Simulation summary

crystal & space group & system & functional & remark & result \\
\hline
amorphous indium gallium zinc oxide with an atomic ratio of In:Ga:Zn = 3:1:1 & - & O atom (neighbours Ga at 1.87 Å (which has 4 O), In at 2.18 Å (5 O), In at 2.26 Å (3 O), In at 2.34 Å (6 O); 2.45 Å from the defect) at an O vacancy (charge 0; the missing O was bonded to 2 In and 1 Ga; nearest metals In at 1.4 Å, Ga at 1.8 Å, In at 2.9 Å, In at 3.3 Å and Zn at 3.5 Å) & LAK with a full core hole on r2SCAN geometries & such values missed their lab check; a learned potential made the glass; includes a lasting rearrangement of the glass & shift of the onset of the O K-edge absorption (relative to the same atom without the defect) 0.19 eV; shift of the centroid of the O K-edge absorption (relative to the same atom without the defect) -0.04 eV \\
CdTe & F-43m & interstitial Cu at the Te core of the 30° Shockley partial, Burgers vector 1/6⟨112⟩, line along ⟨110⟩, glide plane (111), lowest core structure found, one defect per 18.5 Å of line & HSE06 on r2SCAN geometries & not checked against measurements & most stable charge state (at the core, Fermi level 57% of the way up the gap) 1 e; most stable charge state (in the bulk, Fermi level 57% of the way up the gap) 1 e \\
amorphous indium-gallium oxide (3:1 In:Ga) & - & O atom (bonded to 4 In; 2.66 Å from the defect) at interstitial H (charge -1; as H on metal; nearest metals In at 1.9 Å, In at 1.9 Å, In at 2.4 Å, In at 3.1 Å and In at 3.2 Å) & r2SCAN & not checked against measurements; a learned potential made the glass; usually not the lowest form at this charge; without the cell's charged background, about 0.2 eV higher per unit of positive charge; with the core hole its sign may differ & initial-state O 1s binding-energy shift (relative to its element's mean in the defect-free film) -0.35 eV; initial-state O 1s binding-energy shift (relative to the same atom without the defect) -0.12 eV \\
diffusion of zinc atoms along the Σ9 coincidence-site-lattice symmetric tilt boundary (221)[1-10] in fcc rhodium & - & - & r2SCAN & this method missed its lab check & activation energy including any defect formation (along [1-10]) 1.94 eV; activation energy including any defect formation (along [11-4]) 2.23 eV; activation energy in the easiest direction minus the bulk's -1.54 eV; activation energy in the easiest direction minus the bulk's, plus the segregation energy -1.64 eV \\